crystal & space group & case & functional & remark & result \\
\hline
monoclinic ordered Ga$_{0.5}$Al$_{0.5}$As & P2$_{1}$/m & - & r²SCAN & - & volume 23.4 Å³ per atom \\
monoclinic Zn$_{2}$Y$_{2}$Cu$_{2}$As$_{3}$P & Cm, monoclinic & biaxially strained by -2% in the (001) plane & r²SCAN & - & theoretical band gap 0.00 eV \\
trigonal RbLiZnF$_{6}$ & P312 & -0.75% [0001] uniaxial strain & r²SCAN & without LO-TO splitting & top optical phonon 490 cm⁻¹ \\
MgZnSSe & P4/mmm & - & WC & - & volume 18.3 Å³ per atom \\